First-principles data

| Crystal | Symmetry | System | Method | Remark | Result |
|---|---|---|---|---|---|
| chromium ditelluride | - | 2D form, uniaxial Δa/a$_{0}$ = +0.8%, with a the shortest lattice vector | r²SCAN | - | DOS near E$_{F}$ (about ±0.2 eV) 0.398 states/eV per atom; spin polarization P close to the Fermi level 50.62 %; maximum local spin moment 2.990 Bohr magnetons |
| NbO$_{4}$V | Cmmm | collinear AFM, moments changing sign from one (010) plane to the next | PBEsol | - | mean atomic volume 10.8 Å³/atom |
| NiZnGa4 | C2/m | -2.25% biaxial strain in the (001) plane | MACE-MPA-0 (machine-learned potential) | - | strain energy 6.072 meV atom⁻¹; average in-plane stress (σ$_{xx}$ + σ$_{yy}$)/2 (tensile > 0) -2.510 GPa |
| Mn$_{2}$NbP$_{12}$ | C2/c | - | PBE | - | ΔH$_{f}$ -0.41 eV/atom |
| Mo$_{2}$S$_{8}$TaW | P3m1 | - | LDA (VWN) | doubtful | DOS near E$_{F}$ (about ±0.4 eV) 0.175 states/eV per atom |
| cubic cesium tin bromide | - | +1% biaxial (110) strain at constant perpendicular cell length | PBEsol | - | hole effective mass (harmonic mean over directions) 0.036 m₀; strain energy 1.055 meV atom⁻¹; average in-plane stress (σ$_{xx}$ + σ$_{yy}$)/2 (tensile > 0) 0.487 GPa |
| Co$_{2}$Ni$_{3}$Si$_{10}$ | C2/m | +2% biaxial (001) strain at constant perpendicular cell length | PET-OMat-S (machine-learned potential) | - | strain energy 9.950 meV atom⁻¹; average in-plane stress (σ$_{xx}$ + σ$_{yy}$)/2 (tensile > 0) 6.027 GPa |
| N$_{3}$Ta$_{2}$V | P$\bar{6}$2m | - | PBE | - | DOS near E$_{F}$ (about ±0.2 eV) 0.202 states/eV per atom |
| NbO$_{8}$TaY$_{2}$ | P2 | - | SevenNet-0 (machine-learned potential) | - | mean atomic volume 12.7 Å³/atom |
| ordered Ge$_{0.75}$Si$_{0.25}$O$_{2}$ | Cmmm | - | PBE | - | computed lowest direct band-gap energy E$_{dir}$ 2.255 eV |
| 2H-tungsten ditelluride | P6$_{3}$/mmc | - | rVV10 | - | computed lowest direct band-gap energy E$_{dir}$ 0.907 eV |
| AsGa$_{2}$InP$_{2}$ | Imm2 | - | PET-MAD-S 1.6 (machine-learned potential) | without LO-TO splitting | highest-frequency Γ mode without LO–TO splitting 349 1/cm |
| ordered Si$_{0.5}$Ge$_{0.5}$ | Pm | +1.6% [010] uniaxial strain, lateral dimensions fixed | HSE06@PBE | - | computed lowest direct band-gap energy E$_{dir}$ 0.694 eV |
| NaNi$_{4}$Si$_{2}$Y | P$\bar{6}$m2 | - | PET-OMat-S (machine-learned potential) | - | bulk elastic modulus 62 GPa |
| FeInNP | Pmm2 | +3% isotropic strain within the (001) plane | PBEsol | - | longest Fe–neighbour distance in the first coordination sphere 1.875 Å; out-of-plane strain normal to (001) -3.477 % |
| Ga$_{3}$In$_{2}$N$_{9}$Sc$_{3}$Y | P31m | in the Sc$_{3}$YIn$_{2}$Al$_{3}$N$_{9}$ lattice | LDA | - | computed band gap 1.75 eV |
| ordered GaP$_{0.5}$As$_{0.5}$ | P3m1 | - | PET-OMAD-S (machine-learned potential) | - | mean atomic volume 21.4 Å³/atom |
| Ni$_{9}$PdPt$_{2}$ | Cmmm | - | PBE | - | D$_{calc}$ 11.65 g/cc; average nearest-neighbour interatomic distance 2.576 Å; a-axis lattice constant 5.161 Å; unit-cell edge length b 15.49 Å; unit-cell parameter c 3.655 Å; average of the 12 shortest interatomic distances from the Pd site 2.584 Å |
| CoMnSb$_{2}$V$_{2}$ | R3m | - | PBE | - | bulk elastic modulus 155 GPa |
| ordered Ti$_{0.5}$Zr$_{0.5}$O$_{2}$ | R$\bar{3}$m | - | SevenNet-0+D3(BJ) (machine-learned potential) | - | mean atomic volume 10.2 Å³/atom |
| InN$_{6}$Sc$_{2}$Y$_{3}$ | P3m1 | - | PET-OMAD-S (machine-learned potential) | - | mean atomic volume 12.9 Å³/atom |
| Ba$_{2}$NaO$_{10}$Ta$_{3}$ | P4/mmm | - | PBE | without LO-TO splitting | highest-frequency Γ mode without LO–TO splitting 913 1/cm |
| Zn3Se2S | Imm2 | - | PET-OMAD-S (machine-learned potential) | - | ΔH$_{f}$ -0.72 eV/atom |
| AgPd$_{2}$Sn$_{2}$ | P3m1 | - | r²SCAN | - | ΔH$_{f}$ -0.36 eV/atom |